Calculations on Al72PoO71N24 in Cm with r2SCAN yield a calculated density of 3.89 g/cm3, a formation energy with respect to competing phases of 114 meV/atom and an energy of cohesion of 6.12 eV atom⁻¹.